First-principles data

formula; symmetry; case; method; remark; result
In₂IrMg₄Pt; P6̄m2, #187; (112̄0) facet, 6.9 Å thick layer; HSE06; doubtful: it includes the strain energy of another functional's geometry; γ_surf 1.08 J/m2
BiS₄Sr₃; I4/mmm, #139; (100) facet, 9.0 Å thick layer; r2SCAN; -; average DOS within approximately ±0.2 eV of the Fermi level 0.111 states/eV per atom